First-principles data

Task: estimate the transition-state theory on r2SCAN+rVV10 result for the reaction O-H* + Ru(tmm)(CO)3 → O-Ru(CO)3(tmm·H)* (Ru(tmm)(CO)3 = tricarbonyl(trimethylenemethane)ruthenium) at a full inhibitor layer of octylphosphonic acid (bound by OctPO3H2 + OH* → PC8H18O3* + H2O; 0.7 per nm²) on SiOCH model surface of methylated a-SiO₂ (2.8 Si-CH₃/nm², 1.4 OH/nm²) (surface cell area 1.45 nm², p = 10 Pa) (remark: not checked against measurements; one patch of a glass that a learned potential made; the slab may have a lower form; with estimated vibrations).
Answer: log10 of the prefactor of the reaction from the adsorbed state in s⁻¹ (250 °C) 13.1 and log10 of the rate constant of the reaction from the adsorbed state in s⁻¹ (250 °C) -10.9

Q: What does transition-state theory on r2SCAN+rVV10 give for the reaction HfCp(OMe)3 → Hf(C5H5)(OMe)2* + OMe* (HfCp(OMe)3 = (cyclopentadienyl)trimethoxohafnium) on bare W(110) (1.13 nm² cell, gas at 10 Pa) (remark: this method missed its lab check on sticking probabilities)?
A: The log10 of the prefactor of the reaction from the adsorbed state in s⁻¹ (250 °C) is 13.1 and the log10 of the rate constant of the reaction from the adsorbed state in s⁻¹ (250 °C) is 7.9.